Simulation summary

[HSEsol] cubic Ni₂CoSi (space group F-43m): bulk elastic modulus = 266 GPa
[PET-MAD-S 1.6 (machine-learned potential)] monoclinic ZnPdAg₃ (space group Cm): bulk elastic modulus = 100 GPa
[MACE-MPA-0 (machine-learned potential)] tetragonal In₂GaPAs₂ (space group I-4m2): bulk elastic modulus = 60 GPa
[PBEsol] IrRhZnGa (space group F-43m): bulk elastic modulus = 230 GPa